wurtzite CuI (P63mc), (10-10) surface, 3.7 Å film
functional: PET-MAD-S 1.6+D3(BJ) (machine-learned potential)
specific surface energy: 0.3 J m-2